Ag2In [Pnma], neutral C interstitial, 24-atom cell, Ag-rich | HSE06 (remark: doubtful: it includes the strain energy of another functional's geometry) | E_form: 4.0 eV
MgPd2Cu [P4/mmm], neutral Mg vacancy, 32-atom cell, from the pure elements | PET-OMAD-S (machine-learned potential) (remark: doubtful: it relaxed to a cell whose proportions differ from the given one's by over 8%) | E_form: 2.8 eV
AuCu₂Sn₃ [P3̄m1], neutral tin monovacancy (site 1 of 3), 36-atom cell, from the pure elements | HSE06 (remark: doubtful: it includes the strain energy of another functional's geometry) | E_form: 1.5 eV
ZnMnSiO5 [P-1], neutral O vacancy (site 5 of 5), 32-atom cell, from the pure elements | r2SCAN (remark: not the ground state) | E_form: 2.8 eV
LiFePO4 [Cmcm], neutral P-on-Li antisite, 28-atom cell, from the pure elements | vdW-DF-C09 (remark: doubtful: it includes the strain energy of another functional's geometry) | E_form: 6.4 eV
CeCu₂Si₂ [I4/mmm], neutral antisite copper on the cerium sublattice, 25-atom cell, from the pure elements | PBEsol | E_form: 4.2 eV
Fe₁₅Pd [Pm3̄m], neutral iron monovacancy (site 1 of 4), 32-atom cell, Fe-rich | r2SCAN+rVV10 | E_form: 2.1 eV
Ca₃PdGe₃ [Cmcm], neutral germanium self-interstitial, 28-atom cell, from the pure elements | r2SCAN+D3(BJ) (remark: doubtful: it includes the strain energy of another functional's geometry) | E_form: 1.1 eV